Computed values

## reaction Ru(acac)2(CO)2* → Ru(acac)2(CO)* + CO* on Ru(0001) precovered with 5.7 CO per nm², 1.59 nm² cell, acac: acetylacetonate
optB88-vdW//rev-vdW-DF2 results
remark: the same calculation in rev-vdW-DF2 missed its lab check on clean surfaces' barriers
reaction barrier measured from the adsorbed reactant: 0.29 eV

## Si0.5Ge0.5(100)-(2×1), with one H on each dimer atom, etch step (*Ge)(*Si)Si(OH)2 + H2O(g) + H2O(g) → (*Si)Si(OH)3 + *GeH + H2O(g) (H2O breaking the Si-Ge back bond, with a second H2O as the proton's relay; once the site has reacted with 1 H2O), at the Si that starts bonded to O at 1.64, O at 1.65, Si at 2.36 and Ge at 2.40 Å, whose 2.40 Å bond breaks, 1.22 nm² cell
r2SCAN+rVV10 results
remark: this method missed its lab check on barriers; one random arrangement of the alloy
activation energy from the adsorbed state: 1.20 eV
saddle-point energy relative to the separated-reactant asymptote: 0.10 eV
activation energy of the reverse reaction starting from the adsorbed products: 1.15 eV